Calculated properties

Ge3C in P3m1 (under +4.5% shear between [1-100] and [0001]) was studied in GFN1-xTB (tight binding), where its density of states within about 0.2 eV of the Fermi energy equals 0.114 states/eV per atom, its ΔE vs. the undeformed cell equals 4.322 meV atom⁻¹ and its σ_shear equals 1.646 GPa.
InWAs3 in R-3c (lattice fixed to that of LaWAs3) was studied in PBEsol, where its density of states within about 0.2 eV of the Fermi energy equals 0.634 states/eV per atom.
B2 NiAl in Pm-3m was studied in PBE+SOC, where its density of states within about 0.2 eV of the Fermi energy equals 0.427 states/eV per atom and its average band velocity magnitude at EF equals 7.219 10⁵ m/s.
ZrVN2 in P3m1 (lattice fixed to that of NbVN2) was studied in r²SCAN, where its density of states within about 0.2 eV of the Fermi energy equals 0.699 states/eV per atom and its average band velocity magnitude at EF equals 2.778 10⁵ m/s.